amorphous oxide with a metal composition of In:Ga:Zn = 2:1:2, O atom (bonded to 1 In, 1 Ga and 1 Zn; 2.77 Å from the defect) at interstitial H (charge -1; as a hydroxyl; nearest metals In at 2.7 Å, Zn at 2.7 Å, Zn at 2.7 Å, Ga at 2.9 Å and Zn at 3.0 Å); LAK on r2SCAN geometries (remark: such values missed their lab check; a learned potential made the glass; metals trap two of the electrons, and in HSE06 such forms are almost never as stable as charge +1; includes a lasting rearrangement of the glass); quadrupole coupling C_Q of ¹⁷O 4.51 MHz
amorphous oxide with a metal composition of In:Ga:Zn = 5:1:3, O atom (bonded to 3 In and 1 Zn; 3.09 Å from the defect) at an O vacancy (charge 0; the missing O was bonded to 3 In and 1 Zn; nearest metals Zn at 1.7 Å, In at 2.0 Å, In at 2.2 Å, In at 2.8 Å and Zn at 3.0 Å); LAK on r2SCAN geometries (remark: such values missed their lab check; a learned potential made the glass; it may ionize in a larger cell); quadrupole coupling C_Q of ¹⁷O 2.17 MHz